Computed values

bare (0001) surface of α-Al2O3, surface Al atom (bonded to H and 3 O; 0.3 Å above the adsorbate-free surface's top heavy atom) beside intact adsorbed trisilylamine, at a coverage of 0.73/nm²
functional: r2SCAN+rVV10
remark: at best metastable, as a reacted form is lower
bond length d(Al-H): 1.70 Å
minimum Al–O bond length: 1.72 Å
longest Al–O bond length: 1.73 Å